Computed values

Compound & Symmetry & Case & Functional & Result \\
\hline
KTlInTiCl6 & R3 & +1% biaxial strain in the (11-20) plane & DFT (PBEsol) & near-Fermi-level density of states (DOS, window half-width ≈ 0.2 eV) 0.725 states/eV per atom; spin polarization around the Fermi energy 100 %; largest local magnetic moment (spin contribution) 0.828 μB; elastic strain energy 0.361 meV atom⁻¹; avg. in-plane stress (+ = tension) 0.185 GPa \\
TiMg2GeO6 & C2/m, monoclinic & - & HSE06 hybrid DFT & calculated minimum direct band gap 4.096 eV \\
titanite-type CaGe2O5 & C2/c, monoclinic & biaxially strained by +1.2% in the (100) plane & PET-OMat-S+D3(BJ) (machine-learned potential) & elastic strain energy 3.050 meV atom⁻¹; avg. in-plane stress (+ = tension) 3.437 GPa \\
ordered Hf0.5Zr0.5O2 & Cmmm, orthorhombic & - & PET-OMat-S (machine-learned potential) & Voigt–Reuss–Hill shear modulus 89.84 GPa; aggregate Young's modulus Y (VRH) 234.9 GPa; ν_H 0.307; longitudinal wave velocity of the polycrystalline aggregate 6.715 km/s; polycrystalline transverse sound velocity 3.541 km/s; Debye temperature from elastic constants 502.7 K \\